First-principles data

## monoclinic HfO2, V_O-Nb_Hf associate, charge -2, spin 1/2, on the O site with 4 Hf at a mean 2.20 Å, about C1 symmetry, nucleus: Nb with 6 O at 2.08 to 2.36 Å, part of the defect and with the most spin
DFT-HSE06 results
Voronoi spin population of the atom: 0.818 electrons
net s-electron spin within the atom's projector augmented-wave sphere: 0.006 electrons
atomic p spin population ρ_p (PAW sphere): 0.008 electrons
d-orbital spin population in the atom's PAW sphere: 0.734 electrons